DFT results

Rh5NbSi (P4/mmm), neutral Si vacancy defect, supercell of 28 atoms by r²SCAN+D3(BJ)+SOC => mean density of states in a window of roughly ±0.4 eV centred on EF 0.812 states/eV per atom
Pt2Ta (110) (I4/mmm), 9.5 Å slab by HSE06 => theoretical energy band gap 0.0 eV
Ti5NbSi6 (Immm), neutral N interstitial defect, supercell of 24 atoms by HSE03 => mean density of states in a window of roughly ±0.4 eV centred on EF 0.411 states/eV per atom
Al2In3AsSb4 (Imm2), neutral Sb vacancy defect (site 3 of 4), supercell of 30 atoms by r²SCAN => average outward relaxation of the first-neighbor shell around the defect -0.237 Å, maximum change in position of a host atom 1.232 Å
Al5Cu (101) (P4/mmm), 10.9 Å slab by HISS (remark: doubtful: it includes the strain energy of another functional's geometry) => surface energy γ 1.2 J/m^2
Y2TeS (11-20) (P6_3/mmc), 10.0 Å slab by r²SCAN => theoretical energy band gap 0.0 eV
rock-salt ScP (Fm-3m), neutral P vacancy, 32-atom cell, P-rich by BEEF-vdW (remark: doubtful: it includes the strain energy of another functional's geometry) => defect formation energy 2.9 eV
alpha-Zn3P2 (P42/nmc), Ru substituting for Zn (site 3 of 3), 1 in 24 by HSE06 => theoretical E_gap (HOMO-LUMO) 0.104 eV
ZnCd2SSe2 (P3m1) by HSE06 => theoretical direct band gap 1.730 eV
Al2CoFeMn2 (P4mm) by PBEsol+SOC => theoretical energy band gap 0.0 eV
IrMoV14 (P4/mmm), neutral vanadium vacancy defect (site 3 of 5), supercell of 32 atoms by EV93 => mean density of states in a window of roughly ±0.4 eV centred on EF 1.254 states/eV per atom
Ga2In3As2Sb3 (F222), Cd at the In position (next to 4 As), 1 out of 9 by r²SCAN => cell length a 6.184 Å, lattice constant b 6.171 Å, unit-cell edge length c 31.27 Å, mean dopant–neighbour distance over the 4 closest atoms 2.652 Å, relative change in mean atomic volume -0.365 %